polar orthorhombic hafnium oxide (space group Pca2<sub>1</sub>), O-Ti pair (O<sub>i</sub>–Ti<sub>Hf</sub>), charge state +2, 3-fold coordinated O site, C1 symmetry by RPBE at r²SCAN's lattice -> smallest bond length r(O–O) in the defect center 1.462 Å, 2nd-shortest O-O bond length at the defect 1.494 Å
clean p(2×2)-reconstructed Si(100) surface with asymmetric (buckled) dimers after uptake of 6.8 I atoms/nm², reaction HI(g) → I(surface) + 1/2 H2(g), 1.18 nm^2 surface supercell by RPBE//r²SCAN+rVV10 (remark: r2SCAN+rVV10 missed its lab check on metals) -> mean reaction energy between zero coverage and this coverage -1.26 eV
Si–Si bond oxidation by H<sub>2</sub>O<sub>2</sub> in the presence of HF in water (SiH<sub>2</sub>F-SiH<sub>3</sub> cluster model of Si), one-step oxidation mechanism, with 3 additional explicit waters, etchant as a preformed complex at 1 M by ωB97M-V/SMD//B3LYP-D4 (remark: this method missed its lab check) -> G(reactant complex) − G(separated reactants) at 25 °C 21.5 kJ mol⁻¹, ΔG‡ relative to separated reactants for 3 Si-O bonds forming, Si-Si bond breaking, O-O bond breaking and 4 H transfers, 25 °C 76.5 kJ mol⁻¹, product-complex free energy at 25 °C, referenced to the free reactants -522.5 kJ mol⁻¹
free h-BN monolayer in vacuum, recoil ejection of N from the surface, kick 25° from the outward normal at a random open azimuth to the outermost N, which has 3 N-B bonds to the surface, 4.06 nm² cell at 0 K, single trajectory after a 20.71 eV recoil by r²SCAN molecular dynamics -> magnetization integrated over the atomic spheres of the N at 39.62 fs 1.73 μB, magnetization integrated over the atomic spheres of the N at 49.08 fs 1.85 μB
(111) face of bare iridium, ordered monolayer of the thiol C11H22S (R-SH → RS* + ½ H2, R = undec-10-enyl), 1-molecule cell, 5.24 molecules/nm² by rev-vdW-DF2 (remark: this kind of calculation missed its lab check) -> coating thickness t (highest atom of the surface before coating to highest atom of the monolayer, H ignored) 15.3 Å
Sc(N(CH3)2)3 adsorbed on Al/Sc-terminated Al3Sc(111) precovered with 3.4 CH3CH(CH2)CH3 per nm², 2.03 nm² cell by rev-vdW-DF2 -> net atoms-in-molecules (AIM) charge of the adsorbate 0.01 e, adsorption-induced work function change 0.31 eV, upper end of the adsorbate's harmonic vibrational spectrum 2982 cm^-1
SiO<sub>2</sub> (amorphous, surface OH: 4.1 nm⁻²), gain peak (mostly the O-H stretch of hydrogen-bonded OH bonded to Si) in the infrared difference spectrum (after less before, reacting groups only, field normal to the surface, 20 cm-1 line width) of the step O-H* + SiMe3Cl → O-SiMe2Cl* + CH4, supercell cross-section 1.5 nm² by r²SCAN+rVV10 (remark: such values missed their lab check in r2SCAN+rVV10; one small patch, and a learned potential made the glass; the product may have lower forms) -> harmonic frequency ω 3583 cm^-1
cadmium selenide (CdSe) (space group P6<sub>3</sub>mc), substitutional Ga solute on the Cd site at the (0001) deformation fault (I2), charge state +1 by r²SCAN (VASP) (remark: not checked against measurements; uncertain by about 0.01 eV from the potential step across the fault) -> dopant segregation energy at the site closest to the fault plane, taken from the side of the polar fault with the lower dopant energy, negative values meaning segregation is favored 0.019 eV, minimum segregation energy over sites near the planar fault, for the side of the polar fault on which the defect has the lower energy, negative if bound to the fault -0.005 eV
tungsten carbide (WC) (space group P-6m2), Zn diffusion via vacancies, at a W lattice site with a paired W vacancy, rich limits bounded by the pure elements or by spontaneously forming vacancies, no competing compounds included by PBEsol on r²SCAN geometries (remark: the same calculation in r2SCAN missed its lab check; diffusion in real samples may be far faster) -> Q with thermal equilibrium vacancies (W-rich limit) 9.47 eV, Q with thermal equilibrium vacancies (C-rich limit) 8.98 eV
InGaZnO<sub>4</sub> (amorphous, low density, 5.24 g/cm³), hydroxyl's O at interstitial H (charge +1) by r²SCAN ΔSCF (remark: a learned potential made the glass; without the cell's charged background, about 0.2 eV higher per unit of positive charge; some sites aren't minima in HSE06; some sites include a lasting rearrangement of the glass) -> mean O 1s core-level binding-energy shift over 36 sites (relative to the O mean in the defect-free film) 1.55 eV, O 1s BE shift vs. the defect-free film's O mean (lowest of 36 sites) 0.50 eV, O 1s binding energy minus its mean over O atoms in the defect-free film, highest of 36 sites 2.22 eV
zinc-blende Si<sub>0.5</sub>Ge<sub>0.5</sub>, vacancy-P pair (Va<sub>Ge</sub>–P<sub>Si</sub>), alloy with ordered site occupancy, spin-only moment 0 μ_B at charge state -1, 1 μ_B at charge state -2 by DFT-r2SCAN (remark: the same atoms are lower as another defect; one charge would lose its carrier to a band; such energies were too low in their lab check) -> vertical electron photoionization energy of the defect in charge state -2 0.08 eV, vertical emission energy for radiative capture of a hole by the defect in charge state -2 0.70 eV
O/Ru(0001) at θ = 1/4 ML, hcp hollow sites, (2×2), band of the umbrella of CH3 bonded to Al (one mode per cell) at the reacting site after the step AlMe3 → AlMe2* + Me*, supercell cross-section 1.0 nm² by DFT-PBEsol (remark: not checked against measurements; the product may have lower forms) -> IR intensity per cell with the field normal to the surface 1.6 km/mol
otherwise clean Ge(001)-2×1 under −3.0% in-plane strain, reaction PH2* → PH* + H* (decomposition of an adsorbed fragment; the group's H moves to a surface Ge atom that is two bonds from its site, and its P atom bonds to a surface Ge atom that is two bonds from its site) at the two atoms of one dimer (Ge-PH2 and Ge-H), periodic surface cell, 2.41 nm² by transition-state theory on r²SCAN+rVV10 (remark: this method missed its lab check on barriers; may be too high, as neighbouring dimers tilt alike at a saddle) -> log10[k(300 °C)/s⁻¹] 2.2, log10[k(400 °C)/s⁻¹] 3.8, log10[k(500 °C)/s⁻¹] 5.0
amorphous phase of In-Ga-Zn-O with 1:3:2 cation stoichiometry, H atom (of a hydroxyl; nearest O at 0.971 and 2.34 Å; its O has Zn at 2.06 Å (which has 4 O), Ga at 2.07 Å (6 O), In at 2.50 Å (4 O)) at interstitial H (charge -1; as a hydroxyl; nearest metals Ga at 2.4 Å, Zn at 2.5 Å, In at 2.6 Å, Zn at 2.8 Å and Zn at 2.8 Å) by LAK on r²SCAN geometries (remark: such values missed their lab check, which had only other elements; a learned potential made the glass; metals trap two of the electrons, and in HSE06 such forms are almost never as stable as charge +1) -> nuclear quadrupole coupling constant C_Q of ²H 0.287 MHz, asymmetry parameter η of the electric field gradient tensor 0.04
fivefold-coordinated site on ScF<sub>3</sub>(100), ligand transfer F* + SOCl2 → Cl* + SOFCl, which hands Cl to a top Sc atom (originally bonded to 5 F), 1.62 nm^2 surface supercell by HSE06-D3(BJ)//r²SCAN+rVV10 (remark: r2SCAN+rVV10 missed its lab check on barriers; a lower path may exist) -> forward activation barrier starting from the adsorbed reactant 1.05 eV, transition-state energy vs. reactants at infinite separation -0.14 eV, reverse barrier from the adsorbed products 0.43 eV, E<sub>a</sub>,overall (largest rise from any state to a later one, incl. desorption) 1.22 eV
germanium diffusion along the CSL heterointerface of Cu(111) and Ta-terminated TaN(0001) in the WC structure, 4:3 heterointerface supercell, azimuthal angle 30°, misfit strain of -0.6% and -0.6% accommodated in TaN by RPBE (remark: the same calculation in r2SCAN missed its lab check; an idealized interface; may depend on the cell's width) -> Ge interstitial/interstitialcy migration energy, [-101] direction 0.19 eV, Ge interstitial/interstitialcy migration energy, [1-21] direction 0.19 eV